Simulation summary

r2SCAN meta-GGA predicts that N-site O in wurtzite InN (q = +1) has an off-center displacement of O of 0.00 angstrom.
r2SCAN meta-GGA predicts that O on As's site in zinc-blende InAs in F-43m (charge +1) has an off-center displacement of O of 0.40 angstrom.
r2SCAN meta-GGA predicts that C-site O in 4H-CSi (4H phase, O displaced from the C h site on relaxation, charge-neutral defect) has an off-center displacement of O of 0.73 angstrom.
r2SCAN meta-GGA gives O on N's site in BN in F-43m (charge +1) an off-center displacement of O of 0.00 angstrom.